| Crystal | Symmetry | Theory | Remark | Result |
|---|---|---|---|---|
| Lu2Se3 (lutetium sesquiselenide) | R-3c, #167 | PET-MAD-S 1.6 (machine-learned potential) | - | ΔEf -2.06 eV/atom |
| Sr2CuO3 (distrontium copper trioxide) | Immm, #71 | DFT-PBEsol | without LO-TO splitting | highest-frequency Γ mode without LO–TO splitting 528 cm-1 |
| W2Pt3 | I4/mmm, #139 | DFT-PBEsol | - | D_calc 20.96 g/cm3; average nearest-neighbour interatomic distance 2.718 angstrom; unit-cell edge length a 2.736 angstrom; cell parameter along the c axis 20.17 angstrom; ⟨d⟩ from the W site to its 12 NNs 2.756 angstrom |
| PtTa2S3Se3 | P3m1, #156 | DFT-HSE06 | - | near-Fermi-level density of states (DOS, window half-width ≈ 0.2 eV) 0.313 states/eV per atom |